Calculated properties

Task: estimate the HSE06 on r²SCAN+rVV10 geometries result for w-AlN:In with In at 16.7% of cation sites ((0001) film at +2% biaxial strain, one quasi-random Al40In8N48 cell, uniform polarization reversal through the layered hexagonal structure).
Answer: calculated band gap (at the transition state) 3.56 eV

Q: What does PBEsol give for cubic rocksalt (B1) GaN with zinc and zirconium substituting 4.17% and 4.17% of the cations, respectively (stress-free, one quasi-random Ga44Zn2Zr2N48 cell) (remark: the same calculation in HSE06 missed its lab check)?
A: The calculated band gap (counting any defect levels) is 0.43 eV.

Q: What does r²SCAN+rVV10 give for anatase TiO2 co-doped with 1 Al substituting for Ti and 1 interstitial Li per 8 formula units (lowest arrangement found, stress-free, space group P222) (remark: not checked against measurements)?
A: The calculated band gap is 2.46 eV.

Q: What does PBEsol give for Sc/Nb co-substituted Pca2₁ HfO2 (Sc on 6.25% of cation sites, Nb on 6.25% of cation sites) (stress-free, one quasi-random Hf28Sc2Nb2O64 cell) (remark: not checked against measurements)?
A: The calculated band gap (counting any defect levels) is 3.16 eV.

Task: estimate the HSE06 on r²SCAN+rVV10 geometries result for P21/c ZrO2 with 6.25% of the cations replaced by La, charge-balanced by O vacancies at 1.56% site concentration (clamped to the polar phase's (111) plane at 0% biaxial strain, in its own lowest orientation, one quasi-random Zr30La2O63 cell) (remark: not checked against measurements; the monoclinic phase is strongly distorted).
Answer: calculated band gap (counting any defect levels) 4.89 eV

Task: estimate the r2SCAN result for wurtzite AlN alloyed with Mg and Ta at 16.7% and 8.33% of the cation sites, respectively ((0001) film at +3% biaxial strain, one quasi-random Al36Mg8Ta4N48 cell) (remark: the same calculation in HSE06 missed its lab check).
Answer: calculated band gap (counting any defect levels) 2.49 eV

Task: estimate the HSE06 on r²SCAN+rVV10 geometries result for α-PbO2-structured TiO2 with 7 Ge replacing Ti for every 8 formula units (one quasi-random cell, stress-free, space group C2) (remark: not checked against measurements; the α-PbO2-type cell's phonons weren't tested).
Answer: calculated band gap 4.46 eV

Task: estimate the HSE06 on r²SCAN+rVV10 geometries result for aluminum-doped HfO2, antipolar orthorhombic phase (Pbca), 6.25% of cation sites doped, 1.56% of oxygen sites vacant as compensation (clamped to the polar phase's (111) plane at +2% biaxial strain, in its own lowest orientation, one quasi-random Hf30Al2O63 cell) (remark: not checked against measurements).
Answer: calculated band gap (counting any defect levels) 5.54 eV

Q: What does r2SCAN give for layered hexagonal (held flat) GaN with Gd on 8.33% of the cation sites (clamped to the wurtzite phase's (0001) plane at -3% biaxial strain, one quasi-random Ga44Gd4N48 cell) (remark: the same calculation in HSE06 missed its lab check; 4f levels left out)?
A: The calculated band gap (counting any defect levels) is 1.62 eV.

Q: What does HSE06 on r²SCAN+rVV10 geometries give for monoclinic (P21/c) ZrO2 with La on 12.5% of the cation sites and F on 6.25% of the anion sites (stress-free, one quasi-random Zr28La4O60F4 cell) (remark: not checked against measurements)?
A: The calculated band gap (counting any defect levels) is 5.47 eV.

Q: What does HSE06 on r²SCAN+rVV10 geometries give for polar o-Hf0.5Zr0.5O2 with 6.25% of the cations replaced by Ga and 1.56% of the O sites left vacant as compensation ((111) film at +1% biaxial strain, one quasi-random Hf15Zr15Ga2O63 cell, uniform polarization reversal with the polar and spacer layers swapping roles)?
A: The calculated band gap (at the transition state) is 5.31 eV.

Q: What does HSE06 on r²SCAN+rVV10 geometries give for polar o-ZrO2 with 6.25% of the cations replaced by Y and 1.56% of the O sites left vacant as compensation ((111) film at +1% biaxial strain, one quasi-random Zr30Y2O63 cell, uniform polarization reversal through the tetragonal structure)?
A: The calculated band gap (at the transition state) is 5.15 eV.

Task: estimate the r²SCAN+rVV10 result for aluminum-doped HfO2, antipolar orthorhombic phase (Pbca), 12.5% of cation sites doped, 3.12% of oxygen sites vacant as compensation (stress-free, one quasi-random Hf28Al4O62 cell) (remark: not checked against measurements).
Answer: calculated band gap (counting any defect levels) 4.40 eV

Task: estimate the PBEsol result for tetragonal (P42/nmc) HfO2 with Al on 12.5% of the cation sites and compensating vacancies on 3.12% of the O sites, with the dopants clustered on neighbouring sites (stress-free, Hf28Al4O62 cell) (remark: not checked against measurements; the tetragonal cell is distorted, and is tetragonal only on average).
Answer: calculated band gap (counting any defect levels) 4.31 eV

Q: What does HSE06 on r²SCAN+rVV10 geometries give for polar o-HfO2 with 3.12% of the cations replaced by Sr and 1.56% of the O sites left vacant as compensation ((111) film at -1% biaxial strain, one quasi-random Hf31SrO63 cell, uniform polarization reversal with the polar and spacer layers swapping roles)?
A: The calculated band gap (at the transition state) is 5.57 eV.

Q: What does HSE06 on r²SCAN+rVV10 geometries give for layered hexagonal (held flat) Al0.67Sc0.33N with B on 8.33% of the cation sites (clamped to the wurtzite phase's (0001) plane at 0% biaxial strain, one quasi-random Al28Sc16B4N48 cell) (remark: this method missed its lab check)?
A: The calculated band gap (counting any defect levels) is 2.71 eV.

Q: What does LDA give for rutile-phase TiO2 doped substitutionally with 2 Y in place of Ti and interstitially with 2 H per 8 formula units (lowest arrangement found, stress-free, space group Ima2) (remark: not checked against measurements)?
A: The calculated band gap is 2.45 eV.

Q: What does HSE06 on r²SCAN+rVV10 geometries give for polar orthorhombic (Pca21) ZrO2 with La on 3.12% of the cation sites and Ta on 3.12% of the cation sites (stress-free, one quasi-random Zr30LaTaO64 cell, lowest unconstrained path found for polarization reversal in 32 formula units)?
A: The calculated band gap (at the transition state) is 5.55 eV.

Q: What does r²SCAN+rVV10 give for zinc-blende GaN co-doped with 2.08% Zn on the cation sublattice and 2.08% O on the anion sublattice (stress-free, one quasi-random Ga47ZnN47O cell) (remark: the same calculation in HSE06 missed its lab check)?
A: The calculated band gap (counting any defect levels) is 2.07 eV.

Task: estimate the DD-PBE0 on r²SCAN+rVV10 geometries result for Zr-doped anatase TiO2 (3 Zr replacing Ti per 8 f.u.) (one quasi-random cell, stress-free, space group P2) (remark: not checked against measurements).
Answer: calculated band gap 3.86 eV

Task: estimate the r2SCAN result for cation–anion co-doped tetragonal HfO2 (P42/nmc) with Ta on 6.25% of cation sites and N on 3.12% of anion sites (stress-free, one quasi-random Hf30Ta2O62N2 cell) (remark: not checked against measurements; the tetragonal cell is distorted, and is tetragonal only on average).
Answer: calculated band gap (counting any defect levels) 4.41 eV

Q: What does r²SCAN+rVV10 give for Sc-doped zinc-blende GaN (66.7% of cations replaced) (stress-free, one quasi-random Sc32Ga16N48 cell) (remark: the same calculation in HSE06 missed its lab check)?
A: The calculated band gap (counting any defect levels) is 2.92 eV.

Q: What does r2SCAN give for zirconium-doped zinc blende GaN, 12.5% of cation sites, with vacancy compensation on 4.17% of cation sites (stress-free, one quasi-random Ga40Zr6N48 cell) (remark: the same calculation in HSE06 missed its lab check)?
A: The calculated band gap (counting any defect levels) is 1.73 eV.

Task: estimate the HSE06 on r²SCAN+rVV10 geometries result for Pca21-phase ZrO2 in which Ge fills adjacent cation planes normal to a in turn, on 12.5% of the cation sites (stress-free, Zr28Ge4O64 cell, uniform polarization reversal through the tetragonal structure).
Answer: calculated band gap (at the transition state) 4.97 eV

Task: estimate the HSE06 on r²SCAN+rVV10 geometries result for In/Nb co-substituted Pca2₁ Hf0.5Zr0.5O2 (In on 12.5% of cation sites, Nb on 12.5% of cation sites) (stress-free, one quasi-random Hf12Zr12In4Nb4O64 cell, uniform polarization reversal with oxygen crossing the cation planes, through Pbcm).
Answer: calculated band gap (at the transition state) 4.62 eV

Q: What does HSE06 give for Gd/Ta co-substituted Pca2₁ ZrO2 (Gd on 3.12% of cation sites, Ta on 3.12% of cation sites) (stress-free, one quasi-random Zr30GdTaO64 cell) (remark: not checked against measurements; 4f levels left out)?
A: The calculated band gap (counting any defect levels) is 5.31 eV.

Q: What does rev-vdW-DF2 with spin-orbit coupling give for a bilayer of α-In2Se3-type Ga2S3 (fourfold side down) in AbBcA BcCaB stacking (sites lettered from the bottom, anions in capitals) (remark: not checked against measurements)?
A: The calculated band gap is 0.34 eV.

Q: What does LDA give for polar orthorhombic (Pca21) ZrO2 ((001) film at +1% biaxial strain) (remark: not checked against measurements)?
A: The calculated band gap is 3.89 eV.

Q: What does HSE06 on r²SCAN+rVV10 geometries give for polar orthorhombic Hf0.5Zr0.5O2 (space group 29) with a cation-site Ce fraction of 6.25% ((001) film at -1% biaxial strain, one quasi-random Hf15Zr15Ce2O64 cell) (remark: not checked against measurements)?
A: The calculated band gap (counting any defect levels) is 4.07 eV.

Q: What does HSE06 on r²SCAN+rVV10 geometries give for a parallel bilayer of HfSe2 on GaSe in AbbA CaB stacking (sites lettered from the bottom, anions in capitals, strained to a common lattice) (remark: not checked against measurements)?
A: The calculated band gap is 1.28 eV.

Task: estimate the HSE06 result for wurtzite GaN with Ca on 16.7% of the cation sites and Sn on 16.7% of the cation sites (stress-free, one quasi-random Ga32Ca8Sn8N48 cell) (remark: this method missed its lab check).
Answer: calculated band gap (counting any defect levels) 1.59 eV

Q: What does r²SCAN+rVV10 give for wurtzite AlN with Sc on 41.7% of the cation sites (stress-free, one quasi-random Al28Sc20N48 cell) (remark: the same calculation in HSE06 missed its lab check)?
A: The calculated band gap (counting any defect levels) is 3.56 eV.